Simulation summary

Crystal & Symmetry & Functional & Computed band gap [eV] \\
\hline
AgZn2AlO4 & Fmm2 & B3LYP & 2.29 \\